Q: What does r2SCAN+rVV10 + harmonic transition-state theory on rescaled rev-vdW-DF2 geometries and vibrations give for H penetration into Pd(111) (the most weakly bound atom of an adsorbed layer of 15.1 H atoms/nm² (9 per cell), with the others left on the surface, from its most stable site up to 2.15 Å deep to that 2.15 to 4.3 Å deep, no tunneling) (remark: not checked against measurements)?
A: The base-10 logarithm of the rate constant in s⁻¹ at 200 °C is 10.0, the base-10 logarithm of the rate constant in s⁻¹ at 300 °C is 10.4 and the base-10 logarithm of the rate constant in s⁻¹ at 400 °C is 10.7.

Q: What does r2SCAN+rVV10 + harmonic transition-state theory on rescaled rev-vdW-DF2 geometries and vibrations give for inward migration of hydrogen at the Si/Ti-terminated (210) surface of TiSi (axes b < c < a, the most weakly bound atom of an adsorbed layer of 10.3 H atoms/nm² (10 per cell), with the others left on the surface, from its most stable site up to 2.15 Å deep to that 2.15 to 4.3 Å deep, no tunneling) (remark: not checked against measurements; the saddle leads to a state with another adatom moved)?
A: The base-10 logarithm of the rate constant in s⁻¹ at 200 °C is 3.2, the base-10 logarithm of the rate constant in s⁻¹ at 300 °C is 5.0 and the base-10 logarithm of the rate constant in s⁻¹ at 400 °C is 6.2.

Task: estimate the transition-state theory on r2SCAN+rVV10 result for the reaction Si-N + H2 → Si-H + H-N of one molecule with one Si-N bond in a-SiCN:H (21 at.% H, Si46N32C26H28) (at one 1.94 Å bond picked for a low transition state, with the attacked Si bonded to 2 N and 2 C, and the leaving N to 3 Si at angles of 103° and 144° to the bond) (remark: not checked against measurements; the glass is a bond-switching model; this glass's gap and easiest reactions may be those of defects; may be several orders of magnitude too high; no tunnelling or back reaction).
Answer: log10 of the reaction rate constant k in s⁻¹ at 25 °C, starting from the molecular precursor state beside the bond -1.1 and log10(r/s⁻¹) for the per-bond rate r at 25 °C and an equilibrium gas pressure of 1 bar -14.5

Task: estimate the transition-state theory on r2SCAN+rVV10 result for the reaction Si-O + HBr → Si-Br + H-O of one molecule with one Si-O bond in 7 at.% F-doped silica glass (SiOF) modeled as Si36F8O68 (at one 1.63 Å bond picked for a low product, with the attacked Si bonded to 4 O, and the leaving O to 2 Si at an angle of 128° to the bond) (remark: not checked against measurements; the glass is a bond-switching model; may be several orders of magnitude too high; the highest of 2 saddles; no tunnelling or back reaction).
Answer: log10 of the reaction rate constant k in s⁻¹ at 25 °C, starting from the molecular precursor state beside the bond -26.2 and log10(r/s⁻¹) for the per-bond rate r at 25 °C and an equilibrium gas pressure of 1 bar -36.4

Task: estimate the transition-state theory on r2SCAN+rVV10 result for the reaction As-Se + NH3 → As-NH2 + H-Se of one molecule with one As-Se bond in As2Se3 in non-crystalline form (at one 2.41 Å bond picked as typical, with the attacked As bonded to 3 Se, and the leaving Se to 2 As at an angle of 94° to the bond) (remark: not checked against measurements; a learned potential made the glass; other bonds change too; may be several orders of magnitude too high; includes the molecule's move from another atom, where it may react more easily; a higher saddle may lie on the way; no tunnelling or back reaction).
Answer: log10 of the reaction rate constant k in s⁻¹ at 25 °C, starting from the molecular precursor state beside the bond -15.6

Task: estimate the r2SCAN+rVV10 + harmonic transition-state theory on rescaled rev-vdW-DF2 geometries and vibrations result for inward diffusion of H at the Si-terminated TaSi2(10-12) surface (the most weakly bound atom of an adsorbed layer of 9.8 H atoms/nm² (10 per cell), with the others left on the surface, from its most stable site on the surface to that up to 2.15 Å deep, no tunneling) (remark: not checked against measurements; metastable, as a structure with another adatom moved lies lower).
Answer: base-10 logarithm of the rate constant in s⁻¹ at 200 °C -0.5, base-10 logarithm of the rate constant in s⁻¹ at 300 °C 1.9 and base-10 logarithm of the rate constant in s⁻¹ at 400 °C 3.6

Q: What does transition-state theory on r2SCAN+rVV10 give for the reaction Si-O + HCl → Si-Cl + H-O of one molecule with one Si-O bond in borosilicate glass with four B to 15 Si (modelled as Si30B8O72) (at one 1.62 Å bond picked as typical, with the attacked Si bonded to 4 O, and the leaving O to 2 Si at an angle of 130° to the bond) (remark: not checked against measurements; the glass is a bond-switching model; may be several orders of magnitude too high; the highest of 2 saddles; rough, as the saddle's unstable mode wasn't resolved; no tunnelling or back reaction)?
A: The log10 of the reaction rate constant k in s⁻¹ at 25 °C, starting from the molecular precursor state beside the bond is -4.3 and the log10(r/s⁻¹) for the per-bond rate r at 25 °C and an equilibrium gas pressure of 1 bar is -22.8.

Task: estimate the rev-vdW-DF2 + harmonic transition-state theory result for inward diffusion of F at the Si-terminated PtSi(011) surface (axes b < a < c, the most weakly bound atom of an adsorbed layer of 10.1 F atoms/nm² (8 per cell), with the others left on the surface, from its most stable site on the surface to that up to 2.37 Å deep) (remark: not checked against measurements; the layer reconstructs the surface, and other reconstructions may be lower; metastable, as a structure with a displaced host atom lies lower; the saddle leads to a state with a displaced host atom; the saddle leads to a state with another adatom moved).
Answer: base-10 logarithm of the rate constant in s⁻¹ at 200 °C -20.0, base-10 logarithm of the rate constant in s⁻¹ at 300 °C -14.3 and base-10 logarithm of the rate constant in s⁻¹ at 400 °C -10.3

Task: estimate the RPBE + harmonic transition-state theory on rescaled rev-vdW-DF2 geometries and vibrations result for outward hopping of atomic O at the Ru(10-10) facet (the most weakly bound atom of an adsorbed layer of 14.4 O atoms/nm² (10 per cell), with the others left on the surface, from its most stable site up to 2.15 Å deep to that on the surface) (remark: not checked against measurements).
Answer: base-10 logarithm of the rate constant in s⁻¹ at 200 °C 4.9, base-10 logarithm of the rate constant in s⁻¹ at 300 °C 6.4 and base-10 logarithm of the rate constant in s⁻¹ at 400 °C 7.4

Task: estimate the r2SCAN+rVV10 + harmonic transition-state theory on rescaled rev-vdW-DF2 geometries and vibrations result for outward hopping of H atoms at the Ti5Si3(0001) surface with Si/Ti termination (2.1 H atoms/nm², from its most stable site up to 2.15 Å deep to that on the surface, no tunneling) (remark: not checked against measurements; the slab may have a lower magnetic state).
Answer: base-10 logarithm of the rate constant in s⁻¹ at 200 °C 12.8, base-10 logarithm of the rate constant in s⁻¹ at 300 °C 12.8 and base-10 logarithm of the rate constant in s⁻¹ at 400 °C 12.8

Q: What does BEEF-vdW + harmonic transition-state theory on rescaled rev-vdW-DF2 geometries and vibrations give for S penetration into W(100) (1.2 S atoms/nm², from its most stable site on the surface to that 2.15 to 4.3 Å deep) (remark: not checked against measurements; the saddle leads to a state with a displaced host atom)?
A: The base-10 logarithm of the rate constant in s⁻¹ at 200 °C is -57.8, the base-10 logarithm of the rate constant in s⁻¹ at 300 °C is -45.6 and the base-10 logarithm of the rate constant in s⁻¹ at 400 °C is -37.0.

Q: What does rev-vdW-DF2 + harmonic transition-state theory give for inward migration of boron at the Co/Si-terminated (110) surface of CoSi2 (1.2 B atoms/nm², from its most stable site on the surface to that up to 2.15 Å deep) (remark: not checked against measurements)?
A: The base-10 logarithm of the rate constant in s⁻¹ at 200 °C is 9.1, the base-10 logarithm of the rate constant in s⁻¹ at 300 °C is 9.8 and the base-10 logarithm of the rate constant in s⁻¹ at 400 °C is 10.3.

Q: What does transition-state theory on ωB97M(2)//PBE0-D3(BJ) with Lindemann falloff give for the gas-phase reaction CH2CCHNH2 → CHCCHNH + H2 (remark: the same calculation in ωB97M-V missed its lab check on main-group rates)?
A: The log10(k/s⁻¹) at 300 °C and 100 Pa N2 is -14.8.

Task: estimate the transition-state theory on r2SCAN+rVV10 result for the reaction Si-CH3 + CH3OH → Si-OCH3 + CH4 of one molecule with one Si-CH3 bond in carbon-doped oxide (SiCOH) with one CH3 for every three Si (amorphous Si30C10O55H30 model) (at one 1.84 Å bond picked for a low transition state, with the attacked Si bonded to 3 O and 1 C, and the leaving C to 3 H and 1 Si at angles of 110°, 111° and 112° to the bond) (remark: not checked against measurements; the glass is a bond-switching model; may be several orders of magnitude too high; no tunnelling or back reaction).
Answer: log10 of the reaction rate constant k in s⁻¹ at 25 °C, starting from the molecular precursor state beside the bond -16.3 and log10(r/s⁻¹) for the per-bond rate r at 25 °C and an equilibrium gas pressure of 1 bar -16.4

Task: estimate the rev-vdW-DF2 + harmonic transition-state theory result for outward hopping of N at the Si termination of ZrSi2(021) (axes c < a < b, the most weakly bound atom of an adsorbed layer of 4.9 N atoms/nm² (3 per cell), with the others left on the surface, from its most stable site 2.58 to 5.16 Å deep to that up to 2.58 Å deep) (remark: not checked against measurements; a lower route may have been missed).
Answer: base-10 logarithm of the rate constant in s⁻¹ at 200 °C 7.5, base-10 logarithm of the rate constant in s⁻¹ at 300 °C 8.5 and base-10 logarithm of the rate constant in s⁻¹ at 400 °C 9.2

Task: estimate the r2SCAN+rVV10 + harmonic transition-state theory on rescaled rev-vdW-DF2 geometries and vibrations result for outward hopping of atomic H at the Ti(0001) facet (1.9 H atoms/nm², from its most stable site 2.15 to 4.3 Å deep to that up to 2.15 Å deep, no tunneling) (remark: the same calculation in rev-vdW-DF2 missed its lab check; magnetic, but relaxed without spin).
Answer: base-10 logarithm of the rate constant in s⁻¹ at 200 °C 7.2, base-10 logarithm of the rate constant in s⁻¹ at 300 °C 8.2 and base-10 logarithm of the rate constant in s⁻¹ at 400 °C 8.9